Calculated properties

[DFT (r2SCAN)] BCrW [Pnma]: field gradient Vzz (B) = 0.32 ×10²¹ V/m², field gradient's asymmetry (B) = 0.27, quadrupole coupling size (B) = 0.316 MHz, highest NQR line (B) = 0.160 MHz
[DFT (r2SCAN)] CeLi₃Sc₂Se₆ [C2/m]: field gradient Vzz (Sc) = -0.133 ×10²¹ V/m², field gradient's asymmetry (Sc) = 0.64, quadrupole coupling size (Sc) = 0.710 MHz, highest NQR line (Sc) = 0.146 MHz
[r2SCAN+rVV10] C₆H₆ClN₅ [P2₁]: bulk over shear modulus = 3.05, longitudinal sound speed = 4.06 km/s, transverse sound speed = 1.94 km/s, mean sound speed = 2.18 km/s, Debye temperature = 296 K, minimum lattice thermal conductivity = 0.92 W/(m K)
[r2SCAN+rVV10] C₁₆H₁₂BrFO₂S [P1̄]: distance to the next valence band = 0.15 eV
[r2SCAN+U] CrO₁₃Pb₄Sb₃ [R3m]: sizes of spin moments (with spin-orbit coupling, Cr) = 2.46 μB
[DFT (r2SCAN)] O₈Rb₃Ta₂Y [P3̄m1]: electron mass (in the ab plane) = 0.47 m_e, electron mass (along c) = 0.58 m_e
[DFT (r2SCAN)] EuTiO3Cl [C2/m]: electron mass (along b) = 3.8 m_e, electron mass (at 15° from a) = 8.3 m_e, electron mass (at 15° from the normal to the ab plane) = 23 m_e
[DFT (r2SCAN)] LaPRh₂ [Cmcm]: mean Bader charge (La) = 1.54 e, mean Bader charge (Rh) = -0.58 e, mean Bader charge (P) = -0.37 e